Simulation summary

[LAK on r2SCAN geometries] a-In-Ga-O (cation ratio In:Ga = 1:1), Ga atom (bonded to 4 O; 3.83 Å from the defect) at interstitial H (charge +1; as a hydroxyl; nearest metals In at 2.4 Å, Ga at 2.4 Å, Ga at 2.5 Å, In at 2.6 Å and In at 3.8 Å) (remark: such values missed their lab check; a learned potential made the glass): nuclear quadrupole coupling constant C_Q of ⁷¹Ga = 16.7 MHz